Calculated properties

According to r2SCAN, a F_{i} center in baddeleyite-type HfO2 (net magnetization 1 μB (q = 0), 0 μB (q = -1), metastable geometry for q = -1) (remark: such barriers missed their lab check, and real ones can be far lower) has a classical barrier to electron trapping by the defect in charge state 0, from configuration-coordinate curves of 0.46 eV.

At the HISS level, a nearest-neighbor B_{Si}–H_{i} pair in alpha-quartz SiO2 (P3221) (total magnetic moment 1 μB for q = +1 and 0 μB for q = 0) (remark: one vibration describes it poorly; from an extrapolated curve; such barriers missed their lab check, and real ones can be far lower) shows a height of the crossing point above the initial-state minimum in the configuration coordinate diagram, hole capture at q = 0 of 0.25 eV and a Marcus barrier for hole capture in charge state 0 of 0.22 eV.

At the r2SCAN level, a Ti_{Si} center in beta-Si3N4 (total magnetic moment 1 μB for q = -1 and 2 μB for q = -2) (remark: such barriers missed their lab check, and real ones can be far lower) shows a classical barrier to electron trapping by the defect in charge state -1, from configuration-coordinate curves of 0.07 eV and an activation barrier for capture of an electron at charge -1, Marcus model of 0.07 eV.

According to r2SCAN, a Ru_{i} center in α-Al2O3 (net magnetization 1 μB (q = +3), 0 μB (q = +2), metastable geometry for q = +2) (remark: such barriers missed their lab check, and real ones can be far lower) has a height of the crossing point above the initial-state minimum in the configuration coordinate diagram, hole capture at q = +2 of 0.11 eV and a Marcus barrier for hole capture in charge state +2 of 0.10 eV.